* SnLaSiSb (space group Pmmm): PET-OMat-S (machine-learned potential) maximum zone-centre phonon frequency ω$_{max}$ of the modelled cell 168.2 1/cm
* rhombohedral perovskite AlLaO$_{3}$: r²SCAN maximum zone-centre phonon frequency ω$_{max}$ of the modelled cell 767.2 1/cm
* Hg$_{2}$AgBSe$_{4}$ (space group Pmn2$_{1}$): HSE maximum zone-centre phonon frequency ω$_{max}$ of the modelled cell 579.3 1/cm
* ordered In$_{0.5}$Al$_{0.5}$Te (space group C2/m): SevenNet-0 (machine-learned potential) maximum zone-centre phonon frequency ω$_{max}$ of the modelled cell 228.3 1/cm
* PtMoTi$_{2}$ (space group P4/mmm): MACE-MPA-0 (machine-learned potential) maximum zone-centre phonon frequency ω$_{max}$ of the modelled cell 273.2 1/cm
* Cu2Al3 (space group P-3m1): EAM (force field) maximum zone-centre phonon frequency ω$_{max}$ of the modelled cell 301.5 1/cm
* ordered Al$_{0.5}$Ga$_{0.5}$O (space group Imm2): r²SCAN maximum zone-centre phonon frequency ω$_{max}$ of the modelled cell 747.9 1/cm
* ordered Zn$_{0.5}$Cd$_{1.5}$OS (space group C2): HSE maximum zone-centre phonon frequency ω$_{max}$ of the modelled cell 464.1 1/cm, mixing enthalpy with respect to I$\bar{4}$2d Cd$_{2}$OS and I$\bar{4}$2d Zn$_{2}$OS 1.605 meV/atom
* Cu$_{2}$SiTeS$_{2}$ (space group Cc): r²SCAN maximum zone-centre phonon frequency ω$_{max}$ of the modelled cell 484.7 1/cm, mixing enthalpy with respect to Imm2 Cu$_{2}$SiS$_{3}$ and Imm2 Cu$_{2}$SiTe$_{3}$ 71.35 meV/atom
* AuCu4InSn2 (space group Pmm2): PET-OMAD-S (machine-learned potential) maximum zone-centre phonon frequency ω$_{max}$ of the modelled cell 251.1 1/cm
* Al$_{2}$Co$_{3}$La (space group P6/mmm): r²SCAN (remark: doubtful) maximum zone-centre phonon frequency ω$_{max}$ of the modelled cell 399.2 1/cm
* ordered Ba$_{0.5}$Sr$_{0.5}$ZrO$_{3}$ (space group I$\bar{4}$2m): r2SCAN+D3(BJ)-ATM maximum zone-centre phonon frequency ω$_{max}$ of the modelled cell 801.0 1/cm
* SnO$_{2}$ (space group Fddd): GGA-PBEsol maximum zone-centre phonon frequency ω$_{max}$ of the modelled cell 724.8 1/cm
* ordered ScOI$_{0.5}$Br$_{0.5}$ (space group C2/m): MACE-MPA-0+D3(BJ) (machine-learned potential) maximum zone-centre phonon frequency ω$_{max}$ of the modelled cell 570.6 1/cm
* Na$_{2}$RbFrOBr$_{2}$ (space group I4mm): r²SCAN maximum zone-centre phonon frequency ω$_{max}$ of the modelled cell 308.3 1/cm
* cubic TiBaO$_{3}$ (space group Pm$\bar{3}$m): SevenNet-l3i5+D3(BJ) (machine-learned potential) maximum zone-centre phonon frequency ω$_{max}$ of the modelled cell 738.3 1/cm